Within HSE06, the F_{O}-Cl_{O} complex in monoclinic ZrO2 (charge -1, spin 1/2, on the O site with 3 Zr at a mean 2.09 Å and the O site with 3 Zr at a mean 2.09 Å, about C1 symmetry, nucleus: Zr with 5 O at 2.11 to 2.27 Å, 1 F at 2.35 Å and 1 Cl at 2.41 Å, 4.52 Å from the atom with the most spin) (remark: hardly checked against measurements for such a metal; this charge is never the stable one; much of the isotropic part may be the PAW potential's error; the isotropic part is numerically unsure by about 3 MHz; the orbital term is left out, and may be large; the isotropic part lacks core polarization) is found to have a principal ⁹¹Zr hyperfine value (smallest in size) of -6.00 MHz, a principal ⁹¹Zr hyperfine value (middle in size) of -7.41 MHz and a principal ⁹¹Zr hyperfine value (largest in size) of -7.80 MHz.
Within HSE06, the V_{O}-Y_{Zr} complex in ZrHfO4 (space group Pc) (polar orthorhombic phase, Hf and Zr in alternate (001) planes, charge +2, spin 1/2, on the O site with 1 Hf and 2 Zr at a mean 2.11 Å, about C1 symmetry, nucleus: Zr with 7 O at 2.02 to 2.27 Å, 3.07 Å from the atom with the most spin) (remark: the isotropic part is numerically unsure by about 3 MHz; the isotropic part lacks core polarization) is found to have a principal ⁹¹Zr hyperfine value (smallest in size) of 3.31 MHz, a principal ⁹¹Zr hyperfine value (middle in size) of 3.96 MHz and a principal ⁹¹Zr hyperfine value (largest in size) of 4.23 MHz.